Calculated properties

HSE06 gives a Sn substitutional on Nb in Sc3NbO (R-3m) (1 out of 7) a D(E) averaged from about 0.4 eV below to about 0.4 eV above EF of 0.630 states/eV per atom.
HSE06 gives the (001) surface plane of ordered Si0.5Sn0.5 (I213) (H-terminated 14.3 Å slab) a calculated band gap of 0.00 eV.
r²SCAN+D3(BJ)-ATM+SOC gives a Mg substitutional on Li in KLi2LuSb2 (P-3m1) (1 out of 18) a substitution energy of 1.25 eV.
PBEsol predicts that Zn substituting for Mn in Cs2MnF5 (P4/mmm) (1 in 4) (remark: not the ground state) has a net spin magnetisation per cell of 11 Bohr magnetons and a largest on-site spin moment of 3.137 Bohr magnetons.
HISS predicts that CsCl-type CoSi has a D(E) averaged from about 0.4 eV below to about 0.4 eV above EF of 0.088 states/eV per atom, an electron spin polarization in an energy window around EF of 48.45 % and a largest on-site spin moment of 1.098 Bohr magnetons.
SCAN+rVV10 gives an Al substitutional on Cd in BeCdSi2As4 (I-4) (1 out of 4) a substitution energy of 0.14 eV.
HSE06 predicts that a neutral Ge monovacancy in PtNi3GeSi3 (R3) (32-atom cell, chemical potentials of the pure elements) (remark: doubtful: it includes the strain energy of another functional's geometry) has a formation enthalpy of -1.36 eV.
MACE-MPA-0 (machine-learned potential) predicts that ordered Al0.4Ga0.6P0.8As0.2 (Cm) has an average volume per atom of 21.3 Å³ per atom.
PET-OMat-S (machine-learned potential) gives WCo5Al4 (P4/mmm) an arithmetic mean of the Voigt and Reuss shear moduli of 112.0 GPa, a Young's modulus E in the Hill approximation of 281.6 GPa, an elastic stiffness coefficient c11 of 320.4 GPa, an elastic stiffness coefficient c12 of 124.1 GPa, an elastic stiffness coefficient c13 of 146.8 GPa and an elastic stiffness coefficient c33 of 265.6 GPa.
HSE06 gives a Si substitutional on B (site 5 of 7) in B7N5P2 (R3m) (doped with 3.57% silicon) (remark: doubtful: the cell isn't fully relaxed) a D(E) averaged from about 0.4 eV below to about 0.4 eV above EF of 0.070 states/eV per atom.
PET-OMat-S (machine-learned potential) predicts that MnCuGa (P-62m) has a bulk modulus B of 100 GPa.
r²SCAN+rVV10 gives PtAu (P4/nmm) a D(E) averaged from about 0.4 eV below to about 0.4 eV above EF of 0.793 states/eV per atom.
GAM gives the (001) surface plane of La4Zn2O (I4/mmm) (14.6 Å thin film) a D(E) averaged from about 0.2 eV below to about 0.2 eV above EF of 1.221 states/eV per atom.
PBEsol gives a slab cut parallel to the (110) plane of Hf3Nb2C3N2 (ca. 9 Å thick, in the ordered crystal's own setting, outermost C sites occupied by Ge) a ⟨dNN⟩ of 2.228 Å, an out-of-plane distance between the outermost atoms of 9.401 Å and a nearest-neighbor distance between a substituted site and the rest of the film of 2.596 Å.
LDA predicts that Sn2ZnO3 (Pmmn) has a minimum optical phonon frequency ω_min at the Γ point (imaginary modes negative) of 35.72 1/cm.
LDA predicts that a Se substitutional on Sb (next to 2 B) in In2BSb3 (I-4m2) (1 out of 15) (remark: doubtful: a missing or small moment may come from starting with too little spin, or none) has a D(E) averaged from about 0.4 eV below to about 0.4 eV above EF of 0.169 states/eV per atom.